Computed values

## Zr4CN3 (space group P-3m1), (11-20) surface, 4.8 Å film
PBEsol results
N(E) within ~0.2 eV of E_F: 0.700 states/eV per atom

## Te₆Zr₅ (space group No. 164), W atom occupying a Zr lattice site (WZr) (site 2 of 4), site fraction 1/15
r2SCAN+SOC results
N(E) within ~0.4 eV of E_F: 0.592 states/eV per atom

## BaPt₂Zn₂(100) (space group No. 139), d_slab = 6.5 Å
r2SCAN results
remark: doubtful
work function: 3.55 eV

## AlFe₂(110) (space group No. 141), d_slab = 5.0 Å
HSE06 results
remark: doubtful: it includes the strain energy of another functional's geometry
surface formation energy: 1.91 J/m^2

## MgPt₄ScSi₂ (space group No. 38), neutral Pt vacancy (VPt) (site 2 of 2), pure-element reservoirs, 24-atom supercell
HSE06 results
remark: doubtful: it includes the strain energy of another functional's geometry
formation energy E_f: 2.47 eV

## Au₃Cu₂Ge (space group No. 123)
HSE12+SOC results
computed electronic band gap: 0.00 eV

## Sc2Ti2N3 (space group P-1), S substituting for N (next to 3 Sc and 3 Ti), 1 in 15
LDA results
remark: doubtful: it includes the strain energy of another functional's geometry
energy of substitution: 2.19 eV

## rock-salt titanium carbide, Ge atom occupying a Ti lattice site (GeTi), site fraction 1/16
rev-vdW-DF2 results
N(E) within ~0.4 eV of E_F: 0.182 states/eV per atom

## GaMg₃Sn₄Sr₂ (space group No. 115), neutral Sn vacancy (VSn) (site 3 of 3), 30-site supercell
BEEF-vdW results
N(E) within ~0.4 eV of E_F: 0.381 states/eV per atom

## Mo₂S₈SnW (space group No. 156), neutral S vacancy (VS) (site 2 of 8), 36-site supercell
GFN1-xTB (tight binding) results
remark: doubtful: it relaxed to a cell whose proportions differ from the given one's by over 8%
N(E) within ~0.4 eV of E_F: 0.110 states/eV per atom

## Ga₄HgSb₄Te(112̄0) (space group No. 160), d_slab = 6.5 Å
optPBE-vdW results
E_vac − E_VBM: 4.88 eV

## Al₂SiTe(110) (space group No. 122), d_slab = 6.3 Å
r2SCAN+SOC results
remark: doubtful: it includes the strain energy of another functional's geometry
surface formation energy: 0.77 J/m^2

## chromium gallium carbide(112̄0) (space group No. 166), d_slab = 7.1 Å
HSE06 results
remark: doubtful: it includes the strain energy of another functional's geometry
surface formation energy: 1.66 J/m^2

## SnGeSi10 (space group Pmm2), Co substituting for Si (site 7 of 10), 1 in 20
SCAN+rVV10 results
remark: doubtful: it includes the strain energy of another functional's geometry
energy of substitution: 1.84 eV

## AlIrMgRh (space group No. 216)
PET-OMat-S (machine-learned potential) results
lowest optical phonon frequency at Γ (imaginary shown as negative): 164.5 cm^-1

## imiterite Ag₂HgS₂(010), d_slab = 15.7 Å
r2SCAN results
E_vac − E_VBM: 5.58 eV

## CoGa₂NiPt₂ (space group No. 2)
HSE06 results
net magnetization: 0.36 μ_B/atom

## MgPd₉Zr₂ (space group No. 123)
r2SCAN results
N(E) within ~0.4 eV of E_F: 0.474 states/eV per atom

## BNTi₂ (space group No. 63), neutral B-on-N antisite defect (BN), 32-site supercell
HSE12 results
N(E) within ~0.4 eV of E_F: 0.221 states/eV per atom

## MgN₂V(112̄0) (space group No. 166), d_slab = 5.8 Å
PBEsol results
N(E) within ~0.2 eV of E_F: 0.516 states/eV per atom
maximum site-projected spin moment: 0.000 Bohr magnetons

## Cu₂Rb₂S₄Zr (space group No. 12)
SevenNet-l3i5 (machine-learned potential) results
enthalpy of formation: -1.09 eV atom⁻¹

## Ti3MoCu2 (space group P4/mmm), (110) surface, 8.9 Å film
PBEsol results
work function: 4.45 eV

## Sc2FeSi2 (space group C2/m), (010) surface, 5.9 Å film
PBEsol results
N(E) within ~0.2 eV of E_F: 0.831 states/eV per atom
spin polarisation in the vicinity of the Fermi level: 2.95 %
maximum site-projected spin moment: 1.179 Bohr magnetons

## rock-salt tin telluride (space group No. 225), S atom occupying a Te lattice site (STe), site fraction 1/16
CAM-B3LYP results
remark: doubtful: the cells may differ in a second way, such as a distortion that only some of them made, so their differences needn't come from the stated change
computed largest gap near E_F: 2.358 eV
computed energy gap between occupied and unoccupied states: 2.358 eV
experimental value: undoped SnTe (NaCl type, Fm-3m): band gap 0.3 eV

## MnBi2Te4 (space group P-1), neutral Bi-on-Te antisite (site 3 of 4), 28-atom cell, from the pure elements
optPBE-vdW results
remark: not the ground state; doubtful: it includes the strain energy of another functional's geometry
formation energy E_f: 0.76 eV

## MnP-type tungsten phosphide(110) (space group No. 62), d_slab = 8.4 Å
PBEsol results
N(E) within ~0.2 eV of E_F: 0.599 states/eV per atom

## CuMnTe₂ (space group No. 115)
r2SCAN results
unit-cell edge length a: 4.279 Å
cell parameter along the c axis: 6.059 Å

## CrSb3S8 (space group R-3m), sheet, 1 layer
r2SCAN+rVV10 results
cleavage energy: 0.29 J/m^2

## CoIn₂(010) (space group No. 70), d_slab = 4.7 Å
PBEsol results
surface formation energy: 1.07 J/m^2

## Au₄K₄SSe₇ (space group No. 44)
v2-sregTM results
average electron effective mass: 0.67 m₀

## Hg₂SeTe(110) (space group No. 122), d_slab = 9.0 Å
LDA results
computed electronic band gap: 0.57 eV

## AgPd₂Sn(110) (space group No. 225), d_slab = 9.0 Å
r2SCAN+SOC results
work function: 4.69 eV